Ba12Cr10O25(BO3)2 (R3) by r2SCAN+U (remark: the magnetic order is undecided) -> largest atomic moment 2.39 μB, magnetisation 0.00 T, lead of parallel spins over the best other order -93 meV per magnetic atom
Tl3Ta3O6(BO3)2 (P-62m) by DD-r2SCANH with spin-orbit coupling -> excess of the least direct gap over the band gap by DD-r2SCANH 0.19 eV
MnOF2 (Cmc21) by r2SCAN+rVV10 -> formation energy -2.38 eV per atom
MgHf5V4F30 (R-3) by r2SCAN+U -> formation energy -3.75 eV per atom
NaLaZn2Sn2 (P63/mmc), no spin by r²SCAN -> shear modulus 34 GPa, Young's modulus 80 GPa
CrRh3 (P6_3/mmc) by r²SCAN -> net magnetic moment 0.00 μB per atom
LiVF6 (Fm-3m) by GGA-PBE -> density 2.48 g/cm³, energy above competing phases -56 meV/atom, cohesive energy 4.58 eV/atom
MgCu2Al (Fm-3m) by GGA-PBE -> bulk modulus 95 GPa
LuMnMo2ReO12 (R3) by r2SCAN+U -> density 3.75 g/cm³, energy above competing phases 31 meV/atom
Li3Ga (Fm-3m) by GGA-PBE -> formation energy -0.22 eV per atom
Na5Fe4O8 (P-4) by r²SCAN -> volume 13.3 Å³ per atom
quadruple perovskite YMn3Al4O12 by r²SCAN -> formation energy -2.94 eV per atom
V2MnFe (Fm-3m) by r²SCAN -> calculated band gap 0.00 eV
LaIrSi (I4_1md) by GGA-PBE -> shear modulus 32 GPa, Young's modulus 87 GPa
TlAgCdSe2 (Pmc2_1) by HSE06 -> calculated band gap 1.48 eV
CsCuTiSe3 (Cmcm) by r²SCAN -> formation energy -1.14 eV per atom
RbCu2F5 (C2/c) by r²SCAN -> largest altermagnetic splitting 0.23 eV, mean altermagnetic splitting 0.048 eV, lead of the best altermagnetic order over the best other 4.9 meV per magnetic atom
K4BeAs2 (R-3m) by HSE06 -> calculated least direct gap 1.57 eV
KMnVO4 (Pc) by r2SCAN+U -> density 2.63 g/cm³
YP3O9 (yttrium metaphosphate) (C222_1) by an optimally tuned hybrid with spin-orbit coupling -> calculated band gap 9.83 eV
CsBaP7 (P2_1/m) by r2SCAN+rVV10 -> volume 30.7 Å³ per atom
Th2ZrO6 (Fmm2) by HSE06 -> volume 13.4 Å³ per atom
K2O2 (potassium peroxide) (Immm) by r2SCAN+rVV10 -> density 2.47 g/cm³, energy above competing phases -98 meV/atom, cohesive energy 3.11 eV/atom [measured: K2O2 (Cmce): density 2.4 g/cm³]
K3Cu3Si2O7 (R32) by r²SCAN -> net magnetic moment 0.00 μB per atom